Calculated properties

Formula & Case & Functional & Effective coordination number around Mn & d_mean(Mn), bond length [Å] & Effective coordination number around Hf & d_mean(Hf), bond length [Å] & Effective coordination number around O & d_mean(O), bond length [Å] \\
\hline
monoclinic P21/c HfO2 with 9.38% cation-site Mn doping and 4.69% of O sites vacant for charge compensation & 0 GPa, Hf29Mn3O61 quasirandom supercell, single configuration & r2SCAN+rVV10 & 5.7 & 2.157 & 6.5 & 2.116 & 3.4 & 2.120 \\